Simulation summary

* (0001)-oriented beta-Si3N4 with surface concentrations of 6.0 NH2/nm2 and 6.0 NH/nm2, reaction N-SiH3* + NH2 → N-SiH2* + NH3 (hydrogen abstraction by a radical; following N-H* + SiH3(NiPr2) → N-SiH3* + HNiPr2; the grafted Si is bonded to one NH of the surface), 1.50 nm² cell: HSE06-D3(BJ)//r2SCAN+rVV10 with a ωB97M-V cluster correction (remark: not checked against measurements; no other adsorption site was searched) reactant Ead (negative for exothermic adsorption) -0.10 eV
* α-cristobalite SiO2(101) with 4.9 F per nm², etch step (*O)2SiF2 + HF(g) → (*O)SiF3 + *OH (HF breaking the Si-O back bond; once the site has reacted with 1 HF), 1.63 nm² cell: HSE06-D3(BJ)//r2SCAN+rVV10 with a CCSD(T) cluster correction (remark: not checked against measurements) initial-state adsorption energy Ead (negative for binding) -0.15 eV, ΔE_rxn from isolated reactants to product -0.13 eV
* otherwise H-covered Si(111), reaction SiH2Cl2(g) → SiH2Cl* + Cl* (dissociative adsorption) at two neighbouring top atoms (bare Si and bare Si), 1.15 nm² cell: rev-vdW-DF2//r2SCAN+rVV10 (remark: not checked against measurements) pre-reaction adsorption energy, negative when bound -0.35 eV, energy of reaction, from isolated reactants to product -2.58 eV
* clean Si0.5Ge0.5(001)-(2×1), reaction GeH4(g) → GeH3* + H* (dissociative adsorption) at the two atoms of one dimer (bare Si and bare Si), 2.46 nm² cell: r2SCAN+rVV10 (remark: not checked against measurements; one random arrangement of the alloy) pre-reaction adsorption energy, negative when bound -0.39 eV, energy of reaction, from isolated reactants to product -2.34 eV
* hydroxylated β-Ga2O3(010), with 5.8 terminal OH and 5.8 bridging OH per nm², etch step HBr(g) → Br (on 1 Ga) + H (on 1 OH) (HBr splitting its H-Br bond, starting over Ga and O), 1.37 nm² cell: r2SCAN+rVV10 (remark: not checked against measurements) initial-state adsorption energy Ead (negative for binding) -0.36 eV, ΔE_rxn from isolated reactants to product -1.29 eV, energy of the same dissociation (from the separated reactants to its lowest product found, which may be bonded otherwise than in the equation) -1.45 eV
* otherwise H-covered Ge(001)-2×1, reaction Si2H6(g) → SiH3* + SiH3* (dissociative adsorption) at the two atoms of one dimer (bare Ge and bare Ge), 2.56 nm² cell: r2SCAN+rVV10 (remark: not checked against measurements) pre-reaction adsorption energy, negative when bound -0.43 eV, energy of reaction, from isolated reactants to product -2.11 eV
* otherwise H-terminated 4H-SiC(0001) with bilayer steps, reaction SiCl3CH3(g) → SiCl2CH3* + Cl* (dissociative adsorption) at two neighbouring atoms of a step's edge (bare C and bare C), 2.62 nm² cell: rev-vdW-DF2//r2SCAN+rVV10 (remark: not checked against measurements; its electronic state is in doubt) pre-reaction adsorption energy, negative when bound -0.40 eV
* hydroxylated monoclinic HfO2(-111), with 2.3 terminal OH and 2.3 bridging OH per nm², reaction O-Hf(C5H5)(NMe2)2* + H2O → O-Hf(C5H5)(NMe2)(OH)* + HNMe2 (co-reactant's ligand exchange; following O-H* + HfCp(NMe2)3 → O-Hf(C5H5)(NMe2)2* + HNMe2; the grafted Hf is bonded to two O of the surface), 1.31 nm² cell: RPBE//r2SCAN+rVV10 (remark: not checked against measurements) pre-reaction adsorption energy, negative when bound -0.60 eV, energy of reaction between isolated reactants and isolated products -1.78 eV, reaction energy ΔE, separated reactants → adsorbed products (before desorption) 0.38 eV